Simulation summary

Al₆CoGa₂ in #71, (001) surface plane, 18.7 Å thick film by LDA → computed band gap 0.00 eV
In3Ga3N5As in Cm, O substituting for N (site 4 of 5), 1 in 15 by r²SCAN (remark: doubtful) → substitution energy -2.30 eV
Hf₂In in #11 by r²SCAN → density of states within about 0.4 eV of the Fermi level 0.696 states/eV per atom, shear modulus (Hill average) 53.26 GPa, Young's modulus (Hill average) 137.6 GPa, Poisson's ratio (Hill average) 0.292, longitudinal speed of sound in a polycrystal 3.882 km/s, transverse speed of sound in a polycrystal 2.105 km/s
Ba₂CuO₃ in #71, substitutional Bi on the Cu site (Bi(Cu)), 1 in every 5 substituted by HSE → substitution energy -0.31 eV
AuLa₂Pt₂ in #127 by vdW-DF2 (remark: doubtful) → density of states within about 0.2 eV of the Fermi level 0.532 states/eV per atom
B2 ruthenium monoaluminide in No. 221, Bi-on-Al substitution, 1 in 16 by MS-B86bl (remark: doubtful: it includes the strain energy of another functional's geometry) → substitution energy 2.73 eV
TaWSSe3 in Cm, Nb substituting for Ta (next to 1 S and 5 Se), 1 in 4 by r2SCAN+D3(BJ) → density of states within about 0.4 eV of the Fermi level 0.333 states/eV per atom
CuAuIn4 in I422 by GAM → volume 22.4 Å³ per atom
AlAs (aluminum arsenide) in #136, substitutional Sb on the As site (Sb(As)), 1 in every 16 substituted by r²SCAN → lattice constant a 6.931 Å, lattice constant c 4.053 Å, mean distance from the doped site to its 4 nearest neighbours 2.617 Å, change in volume per atom 1.661 %
ordered Sc₂CuGa₀.₅Al₀.₅ in #166, neutral Sc vacancy defect (Vac(Sc)) (14-fold site), 32-atom supercell by r²SCAN → density of states within about 0.4 eV of the Fermi level 0.645 states/eV per atom
SnV₈ in #139, (101) surface plane, 8.6 Å thick film by N12 → density of states within about 0.2 eV of the Fermi level 1.230 states/eV per atom
AlNbRu₃Ti in #38 by r2SCAN-L (remark: doubtful: it includes the strain energy of another functional's geometry) → formation energy -0.67 eV per atom